Calculated properties

We ran LAK on r2SCAN geometries on an O atom (bonded to 1 In, 1 Ga and 2 Zn; 2.82 Å from the defect) at an O vacancy holding two H (charge +2; as one H on metal and a hydroxyl; the missing O was bonded to 2 In and 2 Zn; nearest metals Zn at 1.7 Å, Zn at 1.9 Å, In at 2.9 Å, In at 3.4 Å and Ga at 3.5 Å) in amorphous InGaZnO4 (cooled at 270 K/ps) (remark: such values missed their lab check; a learned potential made the glass; includes a lasting rearrangement of the glass) and found that its NQCC C_Q for ¹⁷O is 1.16 MHz.

We ran r2SCAN on cubic Ir (Fm-3m, #225) (under uniaxial tension along [111], all other stress components relaxed) (remark: past the first instability in r2SCAN) and found that its strain energy at 10% tensile strain is 223.9 meV per atom, its strain energy at 12.5% tensile strain is 323.4 meV per atom, its strain energy at 15% tensile strain is 427.9 meV per atom, its strain energy at 17.5% tensile strain is 533.9 meV per atom, its strain energy at 20% tensile strain is 639.2 meV per atom and its strain energy at 22.5% tensile strain is 741.8 meV per atom.

When the reaction 2 Co(iPr-dad)2(g) + 9 Al(N(CH3)2)3(g) → Co2Al9(s) + 14 CH3CHCH2(g) + 35 HCN(g) + 71/2 H2(g) + 9 CH4(g) (iPr-dad: 1,4-diisopropyl-1,4-diazabutadiene) is calculated with ωB97M(2) with measured sublimation enthalpies and rev-vdW-DF2's formation energy of the solid (remark: the same calculation in ωB97M-V missed its lab check), the enthalpy of reaction at 298 K is 56.70 eV.

We ran r2SCAN+rVV10 on w-AlN:Sc with Sc at 50% of cation sites, filling adjacent (0001) cation layers successively (unstrained Al24Sc24N48 supercell) and found that its cell volume normalised by the number of cation sites is 24.56 Å^3, its axial ratio c/a is 1.577 and its mean wurtzite internal parameter u is 0.3861.

We ran PBEsol on Sr-site-substituted SrHfO3 in the perovskite structure (6 Ba per 8 f.u.) (unstressed P2/m structure, one quasi-random configuration, a ≤ b ≤ c in pseudocubic notation) (remark: the same calculation in r2SCAN+rVV10 missed its lab check; its symmetry isn't settled) and found that its frequency of the soft mode polarized along a is 76 cm-1, its polar soft-mode frequency ω_SM along b is 68 cm-1, its polar soft-mode frequency ω_SM along c is 118 cm-1, its fraction of the a-axis ionic permittivity due to the soft mode is 0.21, its proportion of the ionic dielectric response along b arising from the soft phonon is 0.23 and its soft-mode share of the c-axis lattice permittivity is 0.24.

When the point defect V(Si) in quartz (SiO2) (P3_221, #154) (N↑ − N↓ equivalent to 1 μB at q = -3 and 0 μB at q = -4, higher-lying local minimum at q = -4) is calculated with HISS (remark: an unsure charge correction; such values missed their lab check), the classical (Franck-Condon) emission energy for radiative electron capture at charge -3 is 0.95 eV and the optical ionization energy (vertical) for hole detrapping from charge -3 is 8.02 eV.

When Hf0.5Zr0.5O2 (polar orthorhombic, No. 29) doped with Ga on 3.12% of cation sites and F on 1.56% of anion sites (zero stress, single Zr16Hf15GaO63F SQS, homogeneous polarization switching via Pbcm, O ions crossing the cation planes) is calculated with r2SCAN+rVV10, the mean displacement of the anion sublattice relative to the cation sublattice is 0.718 Å and the effective anion charge averaged over the switching path is -2.00 e.

When the reaction O-H* + (O)2HfCl2* → (O)3HfCl* + HCl (later ligand exchange; following O-H* + HfCl4 → O-HfCl3* + HCl and then O-H* + O-HfCl3* → (O)2HfCl2* + HCl; the grafted Hf is bonded to two O and two OH of the surface) on hydroxylated (0001) surface of α-Al2O3 with a bridging OH density of 15.3 nm⁻² (surface cell area 1.37 nm²) is calculated with rev-vdW-DF2//r2SCAN+rVV10 (remark: r2SCAN+rVV10 missed its lab check on barriers; no saddle was found), the E_a is 1.14 eV and the overall activation energy, largest rise from any state to a later one, with desorption included is 1.14 eV.

When Mo migration by the vacancy mechanism in MoSi2 (I4/mmm) (self-diffusion, rich limits set by the pure elements or spontaneous vacancies, ignoring other compounds) is calculated with PBEsol on r2SCAN geometries (remark: the same calculation in r2SCAN missed its lab check; may not be converged with the cell's size; a structure wasn't relaxed in its final electronic state; diffusion in real samples may be far faster), the activation energy of diffusion with equilibrium vacancies, Mo-rich is 10.20 eV and the activation energy of diffusion with equilibrium vacancies, Si-rich is 8.39 eV.

When the point defect Al(Lu) in cubic Al3Lu (Pm-3m, #221) is calculated with r2SCAN, the relaxation volume in a 216-site supercell is -3.4 Å^3, the d_min(defect–Al) is 2.87 Å and the Bader net charge of the aluminum atom forming the defect is 0.20 e.

When thermal ALD of Mo on Mo(110) using bis(ethylbenzene)molybdenum followed by HCOOH (doses: 10 Pa for 2 s then 100 Pa for 10 s, with 5 s purges, PhEt: ethylbenzene) is calculated with a mean-field microkinetic model on optB88-vdW//rev-vdW-DF2 (worse than guessing on published processes) (remark: this model missed its lab check; the model has no sink for the precursor's carbon, so any that stays limits growth; saturation is unsure, as dense layers rebuild the surface; no growth of Mo, with solid C favoured; that may be false, as this functional puts deposition too far uphill; deposition starts late, within 200 more cycles), the net growth per cycle of molybdenum at a deposition temperature of 400 °C is 0.00 atoms/nm².

When the gas-phase dissociative ionization e⁻ + C4F10 → n-C3F7 + CF3⁺ + 2 e⁻ (parent molecule: decafluorobutane) is calculated with PBE0-D3(BJ)//ωB97X-D3(BJ), the thermodynamic energy threshold E_thr at 0 K is 12.66 eV.

We ran DD-RSH-CAM on the point defect Cu(Zr) in orthorhombic ZrO2 (Pca2_1, #29) (remark: less sure for a partly filled d or f shell; the carriers may be the host's own; a charge may not be stable; this method missed its lab check) and found that its (4+/3+) thermodynamic transition level above the valence band edge is 1.13 eV and its (4+/3+) thermodynamic transition level below the conduction band edge is 5.34 eV.

We ran PBEsol on the band of the less bonded N-H stretch of hydrogen-bonded NH2 bonded to Ga (3 modes per cell) on GaN(0001) with a full mixed monolayer on the first-layer Ga atoms (75% NH2, 25% NH3) (1.0 nm² supercell) (remark: not checked against measurements; the slab has an unscreened polarization field) and found that its surface-normal component of the infrared intensity per cell is 0.0 km/mol.

When the gas-phase reaction vtms → Si(CH3)3 + CH2CH (vtms: vinyltrimethylsilane, SiC5H12) is calculated with r2SCAN+rVV10//PBE0-D3(BJ) (remark: not checked against measurements), the ΔH_rxn at 298 K is 387.5 kJ mol⁻¹.

We ran PBE0-D3(BJ)/SMD//B3LYP-D4 on the Si(OH)3-NHSiH3 + H2SO4 reaction in water (Si–N bond breaking, silicon nitride cluster model) (with 3 extra water molecules treated explicitly, 1 mol L⁻¹ preassembled etchant, via an associative pathway) (remark: this method missed its lab check; the change with temperature is unreliable; ωB97M-V's Si-N barriers are far below those from measured etch rates) and found that its log10 of the pseudo-first-order Eyring rate constant per bond in s⁻¹ at 80 °C and 1 mol/L preassociated etchant is 6.8 and its log10 of the pseudo-first-order Eyring rate constant per bond in s⁻¹ at 160 °C and 1 mol/L preassociated etchant is 5.9.

We ran HSE06 on r2SCAN+rVV10 geometries on Y substituting for Hf at the 180° domain wall on (010) in ferroelectric orthorhombic (Pca2_1) HfO2 (with the tetragonal pattern reversed and the polar layers in register, which is locally Pbca, charge -1, defect at (0, 0, 0) of the non-polar parent's cell, one defect per 53 Å² of wall, wall moving with oxygen staying in its cation tetrahedron) (remark: not checked against measurements) and found that its energy barrier for moving the defect-free domain wall over the same wall area is 1.934 eV.

When the gas-phase DI channel e⁻ + IrCl(NH2) → 2e⁻ + Ir(NH2)⁺ + Cl is calculated with ωB97M-V//ωB97X-D3(BJ) (remark: not checked against measurements; a ground state's spin is unsure), the thermodynamic energy threshold E_thr at 0 K is 11.91 eV.

We ran ωB97M-V without VV10//ωB97X-D3(BJ) on gaseous SnF3Br (name: bromotrifluorotin) (remark: not checked against measurements) and found that its mean static electronic polarizability volume α′ is 8.18 Å^3.

We ran r2SCAN+rVV10 on the reaction OH* + Hthd → thd* + H2O (Hthd = 2,2,6,6-tetramethyl-3,5-heptanedione (enol)) on amorphous HfO2 with 6.7 OH per 100 Å² of surface (2.39 nm² surface unit cell) (remark: not checked against measurements; one patch of a glass that a learned potential made; other bonds change too) and found that its reaction energy between isolated reactants and isolated products is -0.58 eV and its desorption energy E_des of the gas-phase product is 0.92 eV.

When the gas-phase electron-impact dissociative ionization e + Mo(CO)2(PH3) → Mo(CO)(PH3)⁺ + CO + 2e is calculated with PBE0-D3(BJ)//ωB97X-D3(BJ) (remark: not checked against measurements), the thermodynamic energy threshold E_thr at 0 K is 8.57 eV.

When C2H3N3(aq) (singlet, protonated at ring N; ligand, in any protonation state: 1,2,4-triazole) is calculated with ωB97M-V/SMD//B3LYP-D4 with 12 explicit outer waters, the mean total intrinsic atomic orbital (IAO) charge of the outer-shell waters is -0.10 e.

When the aqueous-phase conversion of [CrO2(OH)2] to [CrO2Cl(OH)] with uptake of Cl⁻ and H⁺ and release of H2O is calculated with LC-ωPBE-D3(BJ)/SMD//B3LYP-D4 with no outer waters and a literature proton hydration energy (remark: not checked against measurements, and ωB97M-V/SMD's mean absolute error on binding constants is 8.1 log units), the logarithm of the equilibrium constant (log_10 K) at 25 °C is 4.8.

We ran ωB97M-V//r2SCAN+rVV10 on the reaction N-Ta(NMe2)4* + NH3 → N-Ta(NH2)(NMe2)3* + HNMe2 (co-reactant's ligand exchange; following N-H* + Ta(NMe2)5 → N-Ta(NMe2)4* + HNMe2; the grafted Ta is bonded to one NH of the surface) on beta-Si3N4 (0001) surface, 6.0 NH2/nm² + 6.0 NH/nm² (surface cell area 1.50 nm²) (remark: not checked against measurements) and found that its ΔE_ads before reaction (negative if bound) is -0.33 eV, its energy of the separated products relative to the separated reactants is -0.14 eV, its energy of the separated products relative to the separated reactants, at the best site found is -0.21 eV, its reaction energy ΔE, separated reactants → adsorbed products (before desorption) is -0.36 eV and its desorption energy E_des (gaseous product) is 0.22 eV.